Simulation summary

HfZr₂TiO₈ (Cmm2), (001) in-plane biaxial strain of +2.4%, no out-of-plane cell relaxation | PET-MAD-S 1.6+D3(BJ) (machine-learned potential) | energy relative to the unstrained cell 18.62 meV/atom | mean in-plane stress, positive in tension 9.675 GPa
ZrTiSe₄ (P2/m), +1% biaxial strain parallel to (100) | DFT-LDA | energy relative to the unstrained cell 1.855 meV/atom | mean in-plane stress, positive in tension 1.361 GPa
BaMoS₃ (P6₃/mmc), +1.6% biaxial strain parallel to (112̄0) | SevenNet-l3i5 (machine-learned potential) | energy relative to the unstrained cell 2.884 meV/atom | mean in-plane stress, positive in tension 1.207 GPa
Li₂ClBr (P3m1), -1% biaxial strain parallel to (0001) | r2SCAN meta-GGA | energy relative to the unstrained cell 0.539 meV/atom | mean in-plane stress, positive in tension -0.389 GPa